Sr₃NbAl₂O₉ [P3̄m1] was studied in HSE06 hybrid DFT, where its C33 equals 335.2 GPa, its C44 equals 95.20 GPa and its VRH Poisson's ratio equals 0.268.
Within DFT (PBEsol), Ti5WMn4 [P4/mmm] is found to have a C33 of 291.3 GPa, a C44 of 44.43 GPa, a VRH Poisson's ratio of 0.381, a longitudinal sound velocity vl (polycrystalline) of 5.785 km/s, a polycrystalline shear wave velocity of 2.536 km/s and a ΘD (elastic) of 360.0 K.
Ir₂Cu₃Al₃ [P3m1] was studied in DFT (PBEsol), where its C33 equals 295.4 GPa, its C44 equals 17.27 GPa, its VRH Poisson's ratio equals 0.381, its longitudinal sound velocity vl (polycrystalline) equals 4.785 km/s, its polycrystalline shear wave velocity equals 2.099 km/s and its ΘD (elastic) equals 291.7 K.
Within DFT (PBEsol), Sr₄Mg₃Al [P4/mmm] is found to have a C33 of 32.12 GPa, a C44 of 24.32 GPa, a VRH Poisson's ratio of 0.234, a longitudinal sound velocity vl (polycrystalline) of 3.967 km/s, a polycrystalline shear wave velocity of 2.338 km/s and a ΘD (elastic) of 239.1 K.
Ti₇Sn₄ [R3̄m] was studied in DFT (PBEsol), where its C33 equals 256.0 GPa, its C44 equals 32.27 GPa, its VRH Poisson's ratio equals 0.356, its longitudinal sound velocity vl (polycrystalline) equals 4.987 km/s, its polycrystalline shear wave velocity equals 2.355 km/s and its ΘD (elastic) equals 298.8 K.
Ca₂Pd₆Sn [P3̄m1] was studied in DFT (PBEsol), where its C33 equals 150.7 GPa, its C44 equals 12.95 GPa, its VRH Poisson's ratio equals 0.405, its longitudinal sound velocity vl (polycrystalline) equals 4.133 km/s, its polycrystalline shear wave velocity equals 1.652 km/s and its ΘD (elastic) equals 210.6 K.
SrMgPt₂Sn [I4̄m2] was studied in DFT (PBEsol), where its C33 equals 148.9 GPa, its C44 equals 29.83 GPa, its VRH Poisson's ratio equals 0.363, its longitudinal sound velocity vl (polycrystalline) equals 3.679 km/s, its polycrystalline shear wave velocity equals 1.704 km/s and its ΘD (elastic) equals 204.4 K.
AgO (silver(II) oxide) [P4₂/mmc] was studied in HSE06 hybrid DFT, where its C33 equals 219.5 GPa, its C44 equals 5.88 GPa and its VRH Poisson's ratio equals 0.467.
Within DFT (PBEsol), Hf₄C₂AsS [P6̄m2] is found to have a C33 of 336.8 GPa, a C44 of 162.8 GPa, a VRH Poisson's ratio of 0.228, a longitudinal sound velocity vl (polycrystalline) of 5.458 km/s, a polycrystalline shear wave velocity of 3.241 km/s and a ΘD (elastic) of 433.6 K.
Within DFT (PBEsol), NiCu₃Al₃ [R3m] is found to have a C33 of 292.7 GPa, a C44 of 54.17 GPa, a VRH Poisson's ratio of 0.319, a longitudinal sound velocity vl (polycrystalline) of 5.834 km/s, a polycrystalline shear wave velocity of 3.008 km/s and a ΘD (elastic) of 430.3 K.
SnGe₄ [I4₁/a] was studied in DFT (PBEsol), where its C33 equals 99.54 GPa, its C44 equals 49.26 GPa, its VRH Poisson's ratio equals 0.231, its empirical-model Hv equals 5.991 GPa, its longitudinal sound velocity vl (polycrystalline) equals 4.569 km/s and its polycrystalline shear wave velocity equals 2.703 km/s.
MoCo₃Si₅ [P3m1] was studied in DFT (PBEsol), where its C33 equals 332.1 GPa, its C44 equals 88.25 GPa, its VRH Poisson's ratio equals 0.304, its longitudinal sound velocity vl (polycrystalline) equals 7.404 km/s, its polycrystalline shear wave velocity equals 3.926 km/s and its ΘD (elastic) equals 555.5 K.
Ni₂AuIn [P6mm] was studied in DFT (PBEsol), where its C33 equals 244.1 GPa, its C44 equals 39.98 GPa, its VRH Poisson's ratio equals 0.358, its longitudinal sound velocity vl (polycrystalline) equals 4.029 km/s, its polycrystalline shear wave velocity equals 1.895 km/s and its ΘD (elastic) equals 252.8 K.
Within vdW-DF2, Li2PdBr6 [P-31m] is found to have a C33 of 21.24 GPa, a C44 of 0.67 GPa and a VRH Poisson's ratio of 0.362.
Within DFT (PBEsol), WMo₂CrN₄ [P3m1] is found to have a C33 of 816.3 GPa, a C44 of 227.9 GPa and a VRH Poisson's ratio of 0.244.
Within DFT (PBEsol), Zr3NbAl2C2 [P3m1] is found to have a C33 of 242.8 GPa, a C44 of 108.1 GPa, a VRH Poisson's ratio of 0.218, a longitudinal sound velocity vl (polycrystalline) of 6.973 km/s, a polycrystalline shear wave velocity of 4.186 km/s and a ΘD (elastic) of 544.5 K.
Mg₂Sc₃Zr [P4/mmm] was studied in HSE06 hybrid DFT, where its C33 equals 72.67 GPa, its C44 equals 62.73 GPa, its VRH Poisson's ratio equals 0.225, its longitudinal sound velocity vl (polycrystalline) equals 5.833 km/s, its polycrystalline shear wave velocity equals 3.473 km/s and its ΘD (elastic) equals 398.2 K.
Ir₈Pt [I4/mmm] was studied in DFT (PBEsol), where its C33 equals 616.9 GPa, its C44 equals 255.2 GPa, its VRH Poisson's ratio equals 0.253, its longitudinal sound velocity vl (polycrystalline) equals 5.442 km/s, its polycrystalline shear wave velocity equals 3.128 km/s and its ΘD (elastic) equals 427.5 K.
Y₅PtS₄ [I4/mmm] was studied in DFT (PBEsol), where its C33 equals 189.7 GPa, its C44 equals 31.01 GPa, its VRH Poisson's ratio equals 0.294, its longitudinal sound velocity vl (polycrystalline) equals 5.107 km/s, its polycrystalline shear wave velocity equals 2.756 km/s and its ΘD (elastic) equals 331.4 K.
Mg₃Sc₄Ru [P4/mmm] was studied in DFT (PBEsol), where its C33 equals 63.72 GPa, its C44 equals 52.29 GPa, its VRH Poisson's ratio equals 0.263, its longitudinal sound velocity vl (polycrystalline) equals 5.562 km/s, its polycrystalline shear wave velocity equals 3.154 km/s and its ΘD (elastic) equals 377.1 K.
VIr3In2 [P4/mmm] was studied in DFT (PBEsol), where its C33 equals 310.7 GPa, its C44 equals 83.70 GPa, its VRH Poisson's ratio equals 0.329, its longitudinal sound velocity vl (polycrystalline) equals 4.678 km/s, its polycrystalline shear wave velocity equals 2.362 km/s and its ΘD (elastic) equals 316.2 K.
Hf₄NiSi [P4/mcc] was studied in DFT (PBEsol), where its C33 equals 224.4 GPa, its C44 equals 58.83 GPa, its VRH Poisson's ratio equals 0.352, its longitudinal sound velocity vl (polycrystalline) equals 4.082 km/s, its polycrystalline shear wave velocity equals 1.951 km/s and its ΘD (elastic) equals 250.2 K.
LaYCd6 [P4/mmm] was studied in HSE06 hybrid DFT, where its C33 equals 78.34 GPa, its C44 equals 35.74 GPa, its VRH Poisson's ratio equals 0.296, its longitudinal sound velocity vl (polycrystalline) equals 3.467 km/s, its polycrystalline shear wave velocity equals 1.865 km/s and its ΘD (elastic) equals 214.4 K.
Zr₃Ti₃CoS₂ [P6̄2m] was studied in DFT (PBEsol), where its C33 equals 248.2 GPa, its C44 equals 103.3 GPa, its frequency of the highest optical mode at Γ in the computed cell equals 305.3 cm^-1, its VRH Poisson's ratio equals 0.269, its longitudinal sound velocity vl (polycrystalline) equals 6.483 km/s and its polycrystalline shear wave velocity equals 3.643 km/s.